Calculated properties

Ba2MgSb2 (Cmc21) / DFT-LDA / computed band gap: 0.66 eV
B3N2As (P3m1), at 6 GPa / r2SCAN meta-GGA / computed band gap: 0.00 eV
RuPdO2 (R-3m) / HISS+SOC / computed band gap: 0.00 eV
ordered Si0.25Ge0.75 (R3m) / HSE06 hybrid DFT / computed band gap: 1.05 eV